Formula  Symmetry  Functional  Formation enthalpy [eV/atom]
tetragonal ordered K0.5Na0.5CuC2  #123  SevenNet-0 (machine-learned potential)  0.2